When NiCu2Pt (space group F-43m, no. 216) is calculated with DFT (PBE), the net magnetic moment is 0.09 μB per atom.
When AgCNi3 (space group Pm-3m, no. 221) (same cell size and shape as MgCNi3) is calculated with DFT (PBEsol), the net magnetic moment is 0.10 μB per atom.